First-principles data

formula	symmetry	method	electron band mass [m₀]
Rb2KCdH5	I4/mcm	DFT-r2SCAN	0.57
TiVO4	P2_1/c	r2SCAN+U	1.30